First-principles data

substitutional W_Ti at the coincidence-site interface of C54-structure TiSi<sub>2</sub>(001) with WC-structured TaN(0001) terminated by Ta, solute density one per 1.38 nm², 7:19 coincidence cell, 4.2° rotation, TaN strained by -1.2% and -1.8%, cell setting with a shortest and c longest
functional: DFT-PBEsol
remark: not checked against measurements; an idealized interface, with no sites tried inside the TaN
segregation energy at the most stable site, relative to a substitutional site in bulk TiSi<sub>2</sub> (negative = favorable segregation): -0.08 eV